Calculated properties

crystal, case, method, remark, result
a-InGaO (In:Ga = 3:1), "Ga atom (bonded to 4 O; 2.73 Å from the defect) at an O vacancy (charge 0; the missing O was bonded to 1 In and 2 Ga; nearest metals Ga at 1.5 Å, In at 1.9 Å, Ga at 2.4 Å, Ga at 2.7 Å and Ga at 3.5 Å)", r2SCAN, not checked against measurements; a learned potential made the glass; with the core hole its sign may differ, "ΔE_B(Ga 1s, initial state) with respect to the pristine-film Ga average -0.10 eV; Ga 1s BE shift (initial state only, same atom, defective minus pristine) 0.12 eV"
InGaZnO4 in the amorphous state, "Ga atom (bonded to 4 O; 3.02 Å from the defect) at interstitial H (charge -1; as a hydroxyl; nearest metals Zn at 2.4 Å, Zn at 2.6 Å, In at 2.8 Å, In at 2.8 Å and In at 2.9 Å)", r2SCAN, "not checked against measurements; a learned potential made the glass; it may ionize in a larger cell; metals trap two of the electrons, and in HSE06 such forms are almost never as stable as charge +1; without the cell's charged background, about 0.2 eV higher per unit of positive charge; with the core hole its sign may differ", "ΔE_B(Ga 1s, initial state) with respect to the pristine-film Ga average 0.01 eV; Ga 1s BE shift (initial state only, same atom, defective minus pristine) 0.00 eV"
amorphous In-Ga-Zn oxide (In:Ga:Zn = 3:1:1), "Ga atom (neighbours O at 1.83, 1.85, 1.88 and 1.93 Å; nearest metal In at 2.96 Å), defect-free, quenched sample 1", r2SCAN, not checked against measurements; a learned potential made the glass, "ΔE_B(Ga 1s, initial state) with respect to the pristine-film Ga average -0.10 eV"
Ga2O3 in the amorphous state, "Ga atom (bonded to 5 O; 2.52 Å from the defect) at an O vacancy holding two H (charge +2; as one H on metal and a hydroxyl; the missing O was bonded to 3 Ga; nearest metals Ga at 1.8 Å, Ga at 1.9 Å, Ga at 2.2 Å, Ga at 2.8 Å and Ga at 2.9 Å)", r2SCAN, "not checked against measurements; a learned potential made the glass; without the cell's charged background, about 0.2 eV higher per unit of positive charge; with the core hole its sign may differ", "ΔE_B(Ga 1s, initial state) with respect to the pristine-film Ga average -0.12 eV; Ga 1s BE shift (initial state only, same atom, defective minus pristine) -0.01 eV"
amorphous In-Ga-Zn oxide (In:Ga:Zn = 1:3:2), "Ga atom (bonded to 4 O; 3.03 Å from the defect) at an O vacancy holding one H (charge +1; as H on metal; the missing O was bonded to 1 In, 1 Ga and 1 Zn; nearest metals Zn at 1.7 Å, Ga at 2.0 Å, In at 2.6 Å, Ga at 3.1 Å and Ga at 3.2 Å)", r2SCAN, "not checked against measurements; a learned potential made the glass; without the cell's charged background, about 0.2 eV higher per unit of positive charge; with the core hole its sign may differ", "ΔE_B(Ga 1s, initial state) with respect to the pristine-film Ga average 0.26 eV; Ga 1s BE shift (initial state only, same atom, defective minus pristine) 0.32 eV"
amorphous Ga-Zn oxide (Ga:Zn = 5:1), "Ga atom (with a share of the trapped electrons; neighbours O at 1.97, 1.98, 1.99 and 2.05 Å; nearest metal Ga at 2.64 Å; 1.64 Å from the defect) at an O vacancy (charge 0; the missing O was bonded to 3 Ga; nearest metals Ga at 1.6 Å, Ga at 1.6 Å, Ga at 2.3 Å, Ga at 3.3 Å and Ga at 3.7 Å)", r2SCAN, not checked against measurements; a learned potential made the glass; with the core hole its sign may differ, "ΔE_B(Ga 1s, initial state) with respect to the pristine-film Ga average 0.41 eV; Ga 1s BE shift (initial state only, same atom, defective minus pristine) 0.24 eV"
a-InGaO (In:Ga = 2:1), "Ga atom (bonded to 4 O; 3.22 Å from the defect) at an O vacancy holding one H (charge +1; as H on metal; the missing O was bonded to 1 In and 2 Ga; nearest metals Ga at 2.1 Å, Ga at 2.5 Å, In at 3.1 Å, Ga at 3.2 Å and Ga at 3.6 Å)", r2SCAN, "not checked against measurements; a learned potential made the glass; without the cell's charged background, about 0.2 eV higher per unit of positive charge; with the core hole its sign may differ", "ΔE_B(Ga 1s, initial state) with respect to the pristine-film Ga average 0.11 eV; Ga 1s BE shift (initial state only, same atom, defective minus pristine) 0.05 eV"
amorphous In-Ga oxide (In:Ga = 1:5), "Ga atom (bonded to 4 O; to 6 O without the defect; 2.07 Å from the defect) at an O vacancy (charge 0; the missing O was bonded to 2 In and 2 Ga; nearest metals In at 2.0 Å, In at 2.0 Å, Ga at 2.1 Å, Ga at 2.5 Å and Ga at 3.1 Å)", r2SCAN, not checked against measurements; a learned potential made the glass; with the core hole its sign may differ, "ΔE_B(Ga 1s, initial state) with respect to the pristine-film Ga average 0.21 eV; Ga 1s BE shift (initial state only, same atom, defective minus pristine) 0.43 eV"
amorphous Ga-Zn oxide (Ga:Zn = 2:1), "Ga atom (bonded to 4 O; 3.51 Å from the defect) at interstitial H (charge -1; as H on metal; nearest metals Ga at 1.6 Å, Zn at 1.8 Å, Ga at 2.9 Å, Ga at 3.2 Å and Zn at 3.2 Å)", r2SCAN, "not checked against measurements; a learned potential made the glass; usually not the lowest form at this charge; includes a lasting rearrangement of the glass; without the cell's charged background, about 0.2 eV higher per unit of positive charge; with the core hole its sign may differ", "ΔE_B(Ga 1s, initial state) with respect to the pristine-film Ga average -0.06 eV; Ga 1s BE shift (initial state only, same atom, defective minus pristine) -0.12 eV"
amorphous oxide with a metal composition of In:Ga:Zn = 2:1:2, "Ga atom (bonded to 4 O; to 5 O without the defect; 2.19 Å from the defect) at an O vacancy holding one H (charge +1; as H on metal; the missing O was bonded to 1 In, 1 Ga and 2 Zn; nearest metals Zn at 2.0 Å, Zn at 2.0 Å, Ga at 2.2 Å, In at 2.9 Å and Zn at 3.1 Å)", r2SCAN, "not checked against measurements; a learned potential made the glass; includes a lasting rearrangement of the glass; without the cell's charged background, about 0.2 eV higher per unit of positive charge; with the core hole its sign may differ", "ΔE_B(Ga 1s, initial state) with respect to the pristine-film Ga average 0.41 eV; Ga 1s BE shift (initial state only, same atom, defective minus pristine) 0.67 eV"
amorphous oxide with a metal composition of In:Ga:Zn = 2:2:1, "Ga atom (bonded to 5 O; 3.21 Å from the defect) at interstitial H (charge +1; as a hydroxyl; nearest metals Ga at 2.5 Å, In at 2.7 Å, Ga at 2.8 Å, Zn at 2.8 Å and In at 2.9 Å)", r2SCAN, "not checked against measurements; a learned potential made the glass; without the cell's charged background, about 0.2 eV higher per unit of positive charge; with the core hole its sign may differ", "ΔE_B(Ga 1s, initial state) with respect to the pristine-film Ga average -0.28 eV; Ga 1s BE shift (initial state only, same atom, defective minus pristine) 0.11 eV"
a-InGaO (In:Ga = 1:2), "Ga atom (bonded to 4 O; to 5 O without the defect; 2.16 Å from the defect) at an O vacancy holding two H (charge +2; as one H on metal and a hydroxyl; the missing O was bonded to 1 In and 2 Ga; nearest metals Ga at 1.8 Å, In at 2.1 Å, Ga at 2.2 Å, In at 3.3 Å and Ga at 3.6 Å)", r2SCAN, "not checked against measurements; a learned potential made the glass; the structure isn't a minimum in HSE06; without the cell's charged background, about 0.2 eV higher per unit of positive charge; with the core hole its sign may differ", "ΔE_B(Ga 1s, initial state) with respect to the pristine-film Ga average 0.33 eV; Ga 1s BE shift (initial state only, same atom, defective minus pristine) 0.22 eV"
a-GaZnO (Ga:Zn = 1:2), "Ga atom (bonded to 4 O; 2.83 Å from the defect) at interstitial H (charge -1; as H on metal; nearest metals Zn at 1.6 Å, Zn at 1.8 Å, Ga at 2.8 Å, Ga at 2.9 Å and Ga at 3.1 Å)", r2SCAN, "not checked against measurements; a learned potential made the glass; usually not the lowest form at this charge; without the cell's charged background, about 0.2 eV higher per unit of positive charge; with the core hole its sign may differ", "ΔE_B(Ga 1s, initial state) with respect to the pristine-film Ga average 0.25 eV; Ga 1s BE shift (initial state only, same atom, defective minus pristine) 0.06 eV"
amorphous oxide with a metal composition of In:Ga:Zn = 1:4:1, "Ga atom (neighbours O at 1.81, 1.83, 1.83 and 1.87 Å; nearest metal Ga at 2.89 Å), quenched sample no. 1, free of defects", r2SCAN, not checked against measurements; a learned potential made the glass, "ΔE_B(Ga 1s, initial state) with respect to the pristine-film Ga average -0.06 eV"
amorphous oxide with a metal composition of In:Ga:Zn = 3:2:1, "Ga atom (bonded to 4 O; 3.85 Å from the defect) at an O vacancy (charge 0; the missing O was bonded to 2 In and 2 Ga; nearest metals In at 1.9 Å, Ga at 2.2 Å, In at 2.3 Å, Ga at 2.4 Å and In at 2.9 Å)", r2SCAN, not checked against measurements; a learned potential made the glass; with the core hole its sign may differ, "ΔE_B(Ga 1s, initial state) with respect to the pristine-film Ga average 0.54 eV; Ga 1s BE shift (initial state only, same atom, defective minus pristine) 0.25 eV"